- RbCoF₃ (rubidium cobalt fluoride) in #221: r2SCAN+U slope of Eg versus pressure -13.9 meV/GPa, calculated change in band gap per unit volumetric strain 1.13 eV, calculated slope of the minimum direct gap vs. ln(V/V0) 1.26 eV, volume dependence of the magnetic moment, ∂ln m/∂ln V 0.06, bulk modulus −V(∂P/∂V) 81.2 GPa [experiment: bulk modulus = 80.13 GPa (perovskite (cubic), 295 K, adiabatic, ultrasonic pulse)]
- SrPb2MnCl8 in P2/m: r2SCAN+U+rVV10 splitting between the top valence band and the next same-spin band 0.06 eV
- Cr₄Mn₂Ga₃C₃ (chromium manganese gallium carbide) in #15: r2SCAN meta-GGA main component Vzz of the EFG tensor at Mn -0.81 ×10²¹ V/m², quadrupole asymmetry parameter for manganese 0.80, absolute value of eQV_zz/h at the manganese nucleus 6.48 MHz, highest ν_NQR(Mn) 1.77 MHz
- Na₄HgAs₂ (sodium mercury arsenide) in #166: r2SCAN+rVV10 in-plane electron effective mass m*ab 0.31 m₀, electron effective mass along c 0.15 m₀
- La₃Y₃Si₄ (lanthanum yttrium silicide) in #38: r2SCAN meta-GGA average QTAIM atomic volume of La 27.6 Å^3, average QTAIM atomic volume of Y 18.6 Å^3, average QTAIM atomic volume of Si 29.5 Å^3
- Ag2Au2Bi in C2/m: r2SCAN meta-GGA V/N 19.8 Å^3/atom
- Eu₂TeI₂ in #164: r2SCAN+rVV10 effective valence band density of states (300 K) 3.1e+20 cm^-3, splitting between the top valence band and the next same-spin band 0.00 eV, splitting between the highest spin-up and highest spin-down valence states 2.27 eV
- HfPd₅As (hafnium palladium arsenide) in #123: r2SCAN meta-GGA R(450 nm) 53 %, R(550 nm) 58 %, R(633 nm) 58 %, R(650 nm) 58 %